Within r²SCAN+rVV10, the reaction Se-Se + HF → Se-F + H-Se of one molecule with one Se-Se bond in amorphous phase of As2Se3 (at one 2.35 Å bond picked for a low transition state, for a low product and as typical, with the attacked Se bonded to 1 Se and 1 As, and the leaving Se to 1 Se and 1 As at an angle of 101° to the bond, in the product) (remark: a learned potential made the glass; other bonds change too; the attacked bond doesn't fully break) is found to have a Bader charge on Se at the site of attack of 0.02 e, a QTAIM charge of the leaving Se atom of 0.06 e, a Bader charge of the fluorine from the molecule of -0.72 e and a transferred-H Bader charge of -0.01 e.